First-principles data

cubic YCu₄In intermetallic in F4̄3m, crystal structure from r2SCAN / r²SCAN with spin–orbit coupling + Boltzmann transport with a constant relaxation time (remark: the same calculation in r2SCAN missed its lab check on Hall coefficients for a constant mean free path; its Fermi surface is small, so slight doping could change this greatly) / ordinary RH (295 K, B → 0) -422 ×10⁻¹⁰ m³/C
amorphous form of Ga₂O₃, O atom (bonded to 3 Ga; 3.04 Å from the defect) at interstitial H (charge +1; as a hydroxyl; nearest metals Ga at 2.3 Å, Ga at 2.6 Å, Ga at 2.7 Å, Ga at 2.8 Å and Ga at 2.9 Å) / r²SCAN (remark: not checked against measurements; a learned potential made the glass; includes a lasting rearrangement of the glass; without the cell's charged background, about 0.2 eV higher per unit of positive charge; with the core hole its sign may differ) / initial-state O 1s core-level shift (CLS) from the mean O binding energy in the defect-free film 0.07 eV / initial-state O 1s core-level binding energy shift relative to the same atom in the defect-free structure 0.04 eV